Calculated properties

tetragonal CaIr2Si2Sr (#99), neutral silicon vacancy (site 1 of 2), 24-atom supercell, referenced to the pure elements | vdW-DF-cx (remark: doubtful: it includes the strain energy of another functional's geometry) | defect formation enthalpy ΔH_f: 3.2 eV
rhombohedral AlInSb2 (#160), neutral antimony vacancy (next to 1 Al and 3 In), 32-atom supercell, referenced to the pure elements | DFT-HSE06 (remark: doubtful: it includes the strain energy of another functional's geometry) | defect formation enthalpy ΔH_f: 2.8 eV
HfTiO4 (Pnc2), neutral Ti vacancy, 24-atom cell, from the pure elements | MACE-MPA-0+D3(BJ) (machine-learned potential) | defect formation enthalpy ΔH_f: 15.8 eV
Ti5V8 (R-3m), neutral Ti vacancy (12-fold site), 52-atom cell, Ti-rich | DFT-PBEsol | defect formation enthalpy ΔH_f: 1.9 eV
RuIrO4 (Cmmm), neutral O vacancy (next to 2 Ir and 1 Ru), 24-atom cell, from the pure elements | optB86b-vdW (remark: doubtful: it includes the strain energy of another functional's geometry) | defect formation enthalpy ΔH_f: 3.7 eV
orthorhombic Ge3Zr5 (#69), neutral hydrogen interstitial, in the germanium-rich limit, using a cell of 32 atoms | DFT-HSE06 (remark: doubtful: it includes the strain energy of another functional's geometry) | defect formation enthalpy ΔH_f: -1.2 eV
cubic Ag7Cr (#225), neutral silver vacancy (next to 10 Ag and 2 Cr), in the chromium-rich limit, using a cell of 32 atoms | r²SCAN+rVV10 (remark: doubtful: it includes the strain energy of another functional's geometry) | defect formation enthalpy ΔH_f: 1.3 eV
rhombohedral AsLa4Te3 (#166), neutral tellurium vacancy (site 2 of 2), 32-atom supercell, referenced to the pure elements | PET-OMAD-S (machine-learned potential) | defect formation enthalpy ΔH_f: 2.9 eV
cubic CrCu7 (#225), neutral chromium vacancy, in the copper-rich limit, using a cell of 32 atoms | DFT-PBEsol | defect formation enthalpy ΔH_f: 1.4 eV
trigonal BiCaMg2P (#156), neutral bismuth on the phosphorus site, 45-atom supercell, referenced to the pure elements | MACE-MPA-0 (machine-learned potential) | defect formation enthalpy ΔH_f: 1.0 eV
monoclinic C3Hf6N5Zr2 (#8), neutral zirconium on the hafnium site (site 1 of 6), 48-atom supercell, referenced to the pure elements | MACE-MPA-0 (machine-learned potential) | defect formation enthalpy ΔH_f: 0.1 eV
trigonal HgSb2 (#164), neutral mercury vacancy, in the antimony-rich limit, using a cell of 27 atoms | MACE-MPA-0 (machine-learned potential) | defect formation enthalpy ΔH_f: 0.3 eV
triclinic Sb6Se4Te5 (#2), neutral hydrogen interstitial, 30-atom supercell, referenced to the pure elements | r²SCAN+D3(BJ) | defect formation enthalpy ΔH_f: 1.0 eV
Ga5Al2As2Sb5 (P1), neutral As-on-Sb antisite (site 2 of 5), 28-atom cell, from the pure elements | DFT (LDA) (remark: doubtful: it includes the strain energy of another functional's geometry) | defect formation enthalpy ΔH_f: -0.2 eV
Y2ZnSb4 (P-4m2), neutral Zn-on-Sb antisite (site 2 of 3), 28-atom cell, from the pure elements | DFT-HSE06 (remark: doubtful: it includes the strain energy of another functional's geometry) | defect formation enthalpy ΔH_f: 0.5 eV
trigonal C3NbTaTi (#156), neutral tantalum vacancy (site 1 of 2), 48-atom supercell, referenced to the pure elements | MS-B86bl (remark: doubtful: it includes the strain energy of another functional's geometry) | defect formation enthalpy ΔH_f: 5.6 eV
orthorhombic FeNi2Pt3 (#65), neutral nickel vacancy (site 2 of 3), 36-atom supercell, referenced to the pure elements | PET-OMat-S (machine-learned potential) | defect formation enthalpy ΔH_f: 1.2 eV
LiCaUF8 (I-4), neutral He interstitial, 33-atom cell, from the pure elements | DFT-r2SCAN (remark: doubtful: it includes the strain energy of another functional's geometry) | defect formation enthalpy ΔH_f: 0.4 eV
CoPt2Al4 (R-3m), neutral Pt vacancy, 28-atom cell, from the pure elements | DFT-HSE06 (remark: doubtful: it includes the strain energy of another functional's geometry) | defect formation enthalpy ΔH_f: 4.0 eV
Nb4Pt5Sn5 (I-4), neutral Sn vacancy (4-fold site), 28-atom cell, from the pure elements | r²SCAN+D3(BJ) (remark: doubtful: it includes the strain energy of another functional's geometry) | defect formation enthalpy ΔH_f: 5.0 eV
orthorhombic MoNbS8W2 (#25), neutral niobium self-interstitial, 24-atom supercell, referenced to the pure elements | r²SCAN+D3(BJ) (remark: doubtful: the cells may differ in a second way, such as a distortion that only some of them made, so their differences needn't come from the stated change) | defect formation enthalpy ΔH_f: -0.1 eV
rhombohedral Pd5Pt3 (#166), neutral palladium vacancy (site 1 of 3), in the platinum-rich limit, using a cell of 32 atoms | DFT-PBEsol | defect formation enthalpy ΔH_f: 1.2 eV
tetragonal La3Pd12Ti (#123), neutral palladium vacancy (site 1 of 5), 32-atom supercell, referenced to the pure elements | PET-MAD-S 1.6 (machine-learned potential) | defect formation enthalpy ΔH_f: 1.4 eV
cubic Co4MnY (#216), neutral yttrium on the manganese site, 24-atom supercell, referenced to the pure elements | DFT-HSE06 (remark: doubtful: it includes the strain energy of another functional's geometry) | defect formation enthalpy ΔH_f: 0.2 eV
monoclinic As2CaPd (#11), neutral helium interstitial, 32-atom supercell, referenced to the pure elements | r²SCAN+SOC (remark: doubtful: it includes the strain energy of another functional's geometry) | defect formation enthalpy ΔH_f: 1.2 eV
tetragonal Fe4Ti3Zr (#123), neutral iron vacancy, 32-atom supercell, referenced to the pure elements | r²SCAN-L (remark: doubtful: it includes the strain energy of another functional's geometry) | defect formation enthalpy ΔH_f: 1.3 eV
monoclinic Ag2SbSn (#11), neutral silver vacancy (site 2 of 2), 32-atom supercell, referenced to the pure elements | DFT-HSE06 (remark: doubtful: it includes the strain energy of another functional's geometry) | defect formation enthalpy ΔH_f: 0.3 eV
tetragonal Ge2LaNiRu (#119), neutral ruthenium on the germanium site, 25-atom supercell, referenced to the pure elements | vdW-DF2 (remark: doubtful: it includes the strain energy of another functional's geometry) | defect formation enthalpy ΔH_f: 0.9 eV
trigonal AuNiRhZn3Zr3 (#143), neutral gold on the zinc site, 27-atom supercell, referenced to the pure elements | DFT-HSE06 (remark: doubtful: it includes the strain energy of another functional's geometry) | defect formation enthalpy ΔH_f: 0.0 eV
tetragonal Ca2Cu4Ga3Zn (#115), neutral copper vacancy (site 3 of 3), 30-atom supercell, referenced to the pure elements | DFT-PBEsol | defect formation enthalpy ΔH_f: 0.6 eV
Pt7Ag (Fm-3m), neutral Pt vacancy (next to 2 Ag and 10 Pt), 32-atom cell, Ag-rich | optB86b-vdW (remark: doubtful: it includes the strain energy of another functional's geometry) | defect formation enthalpy ΔH_f: 1.3 eV
triclinic As2Rb2SSe3 (#1), neutral sulfur self-interstitial, 32-atom supercell, referenced to the pure elements | DFT-r2SCAN | defect formation enthalpy ΔH_f: 0.4 eV